Computed values

Compound, Symmetry, System, Theory, Remark, Top optical phonon [cm-1]
SnTiSe4, No. 12, "+2.4% biaxial strain in the (100) plane, other dimensions held", r²SCAN+D3(BJ), without LO-TO splitting, 268
Mg2AsH, No. 166, -, DFT-HSE06, without LO-TO splitting, 673
TeBr3, Cm, -, r²SCAN+D3(BJ), without LO-TO splitting, 227
AlSc3N, No. 194, -, MACE-MPA-0 (machine-learned potential), without LO-TO splitting, 594
Li3PSSe3, No. 8, -, PET-OMat-S (machine-learned potential), without LO-TO splitting, 490
cubic Laves phase Ir2La, -, -, DFT-r2SCAN, without LO-TO splitting, 188
potassium calcium bromide, No. 63, -2.25% biaxial strain in the (001) plane, DFT-PBEsol, without LO-TO splitting, 222
Lu3SeP2, No. 71, -, DFT-PBEsol, without LO-TO splitting, 319
ZnNa2GeS3Te, No. 8, -, DFT-PBEsol, without LO-TO splitting, 374
MnK2I5Br, No. 107, -, DFT-PBEsol, without LO-TO splitting, 246
AgYBaS2Se, No. 63, -, DFT-PBEsol, without LO-TO splitting, 273
γ-CsPbI3, Pnma, -0.8% uniaxial strain along [100], DFT-HSE06, without LO-TO splitting, 115